Simulation summary

CsYIn2I4Br2 in P1, +1% uniaxial strain along [001] | DFT (PBEsol) | atomic volume: 44.5 Å^3/atom
PdCu6Ge in P-6m2 | r2SCAN meta-GGA | atomic volume: 12.4 Å^3/atom
ZrPdAuAl in Imm2 | DFT (PBEsol) | atomic volume: 17.0 Å^3/atom
SnGeBi2Se5 in R3m | SCAN+rVV10 | atomic volume: 27.7 Å^3/atom
VZn in P2_1/m | DFT (PBEsol) | atomic volume: 13.1 Å^3/atom
Ba3FeBi2O9 in P-3m1 | DFT (PBEsol) | atomic volume: 14.7 Å^3/atom
GaAlTe2Se in Cmc2_1 | MACE-MPA-0+D3(BJ) (machine-learned potential) | atomic volume: 26.4 Å^3/atom
CdZn3S2Se2 in P3m1 | LAK | atomic volume: 23.6 Å^3/atom